Calculated properties

Compound; System; Theory; Remark; Result
hydroxylated bixbyite In2O3(111), with 3.4 bridging OH per nm²; "In atom (in CH4InO; bonded to O and C, and to 2 O of the surface) of the adsorbed product of the step O-InMe2* + H2O → O-InMe(OH)* + CH4 (earlier: InMe3 binds at O-H and loses Me as CH4), coverage 0.56 per nm²"; PBEsol ΔSCF on r2SCAN+rVV10 geometries; "its lab check passed, but had no case like this; the product may have lower forms"; ΔE_B(In 3d5/2) relative to the substrate line 1.02 eV
(100)-oriented Si slab with a 2×1 reconstruction and every dimer atom singly terminated by Cl; one impact of a neutral 25 eV He atom, perpendicular incidence, target point 0.1 Å from the highest Si, line 0.75 Å from Cl lying 1.9 Å above the top and 0.10 Å from Si lying at the top, substrate at 0 K, depth zero at the host's highest atom and negative above it; r2SCAN molecular dynamics; one trajectory, not a mean; "ΔE_pot at 13.4 fs 4.98 eV; ΔE_pot at 15.9 fs 11.81 eV; ΔE_pot at 26.3 fs 9.25 eV; ΔE_pot at 29.4 fs 17.25 eV; ΔE_pot at 38.7 fs 6.51 eV; ΔE_pot at 49.1 fs 9.27 eV"
gaseous Zn(C18H24N3)2 (C18H24N3 has SMILES CC(C)(C)c1cccc([N-]c2cccc(C(C)(C)C)n2)n1); from the crystal with space group P21, 4 formula units per primitive cell; rev-vdW-DF2; -; "molecular dipole moment 1.86 D; average Zn–N bond length 2.036 Å"
Mg substituting for Al at the Σ3 (111)[1-10] symmetric tilt grain boundary in CsCl-type NiAl; 7.04 solute atoms per nm²; r2SCAN + Landauer transport; "this method missed its lab check on pure metals' clean boundaries; may not be converged"; "ΔRA relative to the clean boundary 0.671 fΩ m²; resistance–area product (RA) 1.37 fΩ m²; R̄ 59.7 %; ballistic Landauer conductance per unit area 0.4354 ×10¹⁵ S/m²"